CrB-type VB by r2SCAN-L (remark: doubtful: it includes the strain energy of another functional's geometry) => heat of formation -0.85 eV per atom [expt.: formation enthalpy -33.1 kcal/mol (298 K)]
MoWPt2Pd2 in Pmm2, 1 + 1 superlattice by GGA-PBEsol => heat of formation -0.28 eV per atom